Calculated properties

Crystal; Functional; Remark; Result
amorphous Mg1O0.61N0.26 on GaN; r2SCAN; a learned potential made the glass; "insulator mass density ρ 2.766 g/cc; insulator's high-frequency relative permittivity ε∞ 3.708"
orthorhombic platinum monogermanide (001)/cubic niobium-tin(100) interface; r2SCAN+rVV10; -; "work of separation (WoS) 3.39 J/m^2; closest atomic contact across the interface 2.57 Å; contact potential difference Φ(PtGe) − Φ(Nb₃Sn) 1.11 eV"
cadmium selenide (0001) covered by titanium monosilicide; r2SCAN; -; interfacial energy σ 0.35 J/m^2
hexagonal indium nitride (11-20) covered by cubic LaMg(110); r2SCAN+rVV10 with HSE06 band edges; this method failed a lab check: a barrier's change between two metals on one substrate; "Schottky barrier Φn -0.80 eV; Schottky barrier Φp 1.49 eV"
SnY/a-ZrO₂ gate stack; r2SCAN with HSE06 band edges; "a learned potential made the glass; doubtful"; Schottky barrier Φp 4.306 eV
titanium nitride (001) on a rock salt-type tantalum nitride (001) substrate; r2SCAN+rVV10; -; "wetting angle 98 degrees; interfacial distance 2.18 Å"
Mg₀.₉₃₇₅Zn₀.₀₆₂₅S/zinc selenide heterojunction, coherently strained to (001)-oriented ZnSe; HSE06 + SOC; -; "conduction band offset Ec(ZnSe) − Ec(Zn₀.₀₆₂₅Mg₀.₉₃₇₅S) -0.505 eV; valence band offset Ev(Zn₀.₀₆₂₅Mg₀.₉₃₇₅S) − Ev(ZnSe) -1.557 eV; theoretical Eg(Zn₀.₀₆₂₅Mg₀.₉₃₇₅S) 4.385 eV; theoretical Eg(ZnSe) 2.323 eV"
amorphous Ta0.8Zr0.2O2.4 on 4H-SiC; r2SCAN; a learned potential made the glass; "insulator mass density ρ 6.543 g/cc; insulator's high-frequency relative permittivity ε∞ 3.998"
tetragonal lead titanate (100)/hexagonal magnesium telluride (11-20) junction; r2SCAN+rVV10 with HSE06 band edges; -; "valence band offset Ev(PbTiO₃) − Ev(MgTe) -1.94 eV; conduction band offset Ec(PbTiO₃) − Ec(MgTe) -2.20 eV"
tungsten(110) on an yttrium orthosilicate (−111) substrate; r2SCAN+rVV10; -; interfacial distance 1.78 Å
a-SiO₂/largely crystalline HfO₂ with a dipole layer of mixed oxide, 75% Dy plus 25% Tl; r2SCAN; a learned potential made the glass; "Vth change -0.504 V; added thickness 2.560 Å; excess energy per cation over the crystalline oxide -0.243 eV"
AlGaN₂(000-1) covered by Ag₃In; r2SCAN; -; interfacial energy σ 1.76 J/m^2